amorphous In-Ga-O with In:Ga = 2:1, In atom (bonded to 7 O; 3.54 Å from the defect) at interstitial H (charge -1; as H on metal; nearest metals In at 2.0 Å, In at 2.0 Å, Ga at 3.0 Å, Ga at 3.2 Å and In at 3.5 Å) by r2SCAN (remark: such values missed their lab check, which had only other elements; a learned potential made the glass; usually not the lowest form at this charge; includes a lasting rearrangement of the glass) -> quadrupole coupling C_Q of ¹¹⁵In 145 MHz, field-gradient asymmetry η 0.61
amorphous In-Zn-O with In:Zn = 2:1, In atom (bonded to 6 O; 3.80 Å from the defect) at an O vacancy holding two H (charge +2; as one H on metal and a hydroxyl; the missing O was bonded to 4 In; nearest metals In at 1.9 Å, In at 2.0 Å, In at 2.4 Å, In at 2.6 Å and In at 3.3 Å) by HSE06 on r²SCAN geometries (remark: such values missed their lab check, which had only other elements; a learned potential made the glass; includes a lasting rearrangement of the glass; the sign means little, as η is near 1) -> quadrupole coupling C_Q of ¹¹⁵In 206 MHz